Simulation summary

compound	case	functional	remark	result
the reaction CH3N(C)CH2* → CH3NC* + CH2* on Al/Co-terminated CoAl(110)	-	r²SCAN+rVV10//rev-vdW-DF2	the same calculation in rev-vdW-DF2 missed its lab check; the energy of spin polarization is rev-vdW-DF2's; the program warned about an electronic state; the slab's lower magnetic state isn't used	activation barrier from the adsorbed reactant 0.94 eV
the reaction chain-C6* → CCCC* + C2* on Ni/Si-terminated NiSi(111)	chain-C6: a chain of bare carbon atoms	optB88-vdW//rev-vdW-DF2	the same calculation in rev-vdW-DF2 missed its lab check; the surface itself rearranges; the saddle has no imaginary mode on a rigid slab; the barrier may be too low, as DFT didn't follow the whole path	activation barrier from the adsorbed reactant 1.37 eV
SiHF2* dissociation to SiHF* + F* on Ni-terminated δ-Ni2Si(100) (cell axes ordered b < a < c)	-	RPBE//rev-vdW-DF2	-	activation barrier from the adsorbed reactant 1.18 eV
the reaction CHCHC* → CHCC* + H* on Si-terminated C49-TiSi2(021) (axes a < c < b)	-	RPBE//rev-vdW-DF2	a much lower path may exist	activation barrier from the adsorbed reactant 1.63 eV
reaction CpH* → (Cp)* + H* on Ru/Si-terminated CsCl-type RuSi(110)	-	rev-vdW-DF2	this method missed its lab check	activation barrier from the adsorbed reactant 1.06 eV; energy of the transition state relative to the gas-phase reactant -0.35 eV
fragmentation of surface-bound Mo(NH2)Cl into surface-bound MoCl and NH2 on the (001) face of beta-Mo2N terminated by molybdenum and nitrogen	-	optB88-vdW//rev-vdW-DF2	the same calculation in rev-vdW-DF2 missed its lab check; the program warned about an electronic state	activation barrier from the adsorbed reactant 1.21 eV
H-transfer step from adsorbed CH2OH to the Ru(10-11) surface, CH2OH* → HCHO* + H*	-	r²SCAN+rVV10//rev-vdW-DF2	the same calculation in rev-vdW-DF2 missed its lab check	activation barrier from the adsorbed reactant 0.67 eV
the reaction CH3CH2CH* → CH3CH2C* + H* on Rh(111)	-	rev-vdW-DF2	this method missed its lab check	activation barrier from the adsorbed reactant 0.02 eV
the reaction Si2H6* → SiH3SiH2* + H* on Ir(111) precovered with 7.8 Si per nm²	1.03 nm² cell	r²SCAN+rVV10//rev-vdW-DF2	the same calculation in rev-vdW-DF2 missed its lab check on clean surfaces' barriers	activation barrier from the adsorbed reactant 0.19 eV; reverse activation barrier from the separately adsorbed products 1.60 eV; energy of the transition state relative to the gas-phase reactant -0.17 eV
SiI3OC(CH3)(CHC(CH3)(O))* → SiI2OC(CH3)(CHC(CH3)(O))* + I* on Si-terminated CoSi2(111)	-	rev-vdW-DF2	this method missed its lab check; a lower, chelated state may have been missed	activation barrier from the adsorbed reactant 0.38 eV
Cl-transfer step from adsorbed AlH3Cl to the Mo(110) surface, AlH3Cl* → AlH3* + Cl*	-	r²SCAN+rVV10//rev-vdW-DF2	the same calculation in rev-vdW-DF2 missed its lab check; a bond is so stretched that an adsorbate may be little more than its pieces	activation barrier from the adsorbed reactant 0.33 eV
splitting of surface-bound MoO2 into surface-bound MoO and one oxygen adatom on the molybdenum/silicon-terminated (110) face of tetragonal MoSi2	-	r²SCAN+rVV10//rev-vdW-DF2	the same calculation in rev-vdW-DF2 missed its lab check	activation barrier from the adsorbed reactant 1.49 eV
Al(C2H5)Br2* dissociation to Al(C2H5)Br* + Br* on the Al3Sc(111) surface exposing both Al and Sc	-	optB88-vdW//rev-vdW-DF2	the same calculation in rev-vdW-DF2 missed its lab check	activation barrier from the adsorbed reactant 0.11 eV; energy of the transition state relative to the gas-phase reactant -1.98 eV
dissociation of SiCl3N(C(CH3)(NCH3))(CH3)* into Me-amd* and SiCl3* on the Si-terminated IrSi(011) surface (axes b < a < c)	Me-amd: N,N'-dimethylacetamidinate	rev-vdW-DF2	this method missed its lab check; a lower, chelated state may have been missed; only an estimate, as no saddle converged	activation barrier from the adsorbed reactant 0.64 eV
CH3CHCHC* dissociation to CH2CHCHC* + H* on the NiAl(110) surface exposing both Al and Ni	-	RPBE//rev-vdW-DF2	-	activation barrier from the adsorbed reactant 0.96 eV
surface reaction Ti(HI)(NH)I_ads → Ti(NH)I_ads + HI_ads at the N/Ti-terminated (100) surface of TiN	-	RPBE//rev-vdW-DF2	-	activation barrier from the adsorbed reactant 0.28 eV